First-principles data

formula	system	theory	remark	result
reaction of HF with InCl2(H2O)–AsH2 (model compound for InAs) that cleaves the In–As linkage in aqueous solution	pathway with the entering group first bound to the metal, at 1 M etchant with 3 more explicit waters	ωB97M-V/SMD//B3LYP-D4	this method missed its lab check; the vibrations don't confirm a saddle; includes the metal's uptake of water; the metal may hold too few waters	ΔE(TS3, In–As cleavage) relative to isolated reactants -19.0 kJ mol⁻¹
aqueous-phase rupture of the Nb–N linkage in NbO(OH)2-NHNbO(OH)2, a molecular model of surface-oxidised niobium nitride, by H2O2 whose O–O bond stays unbroken	pathway with the entering group first bound to the metal, at 1 M etchant with 3 more explicit waters	ωB97M-V/SMD//B3LYP-D4	this method missed its lab check; no saddle was found, so a constrained structure stands in for it; includes the metal's uptake of water; the metal may hold too few waters; forms with a further bridge, which can be much lower, were left out	ΔE(TS3, Nb–N cleavage) relative to isolated reactants -109.3 kJ mol⁻¹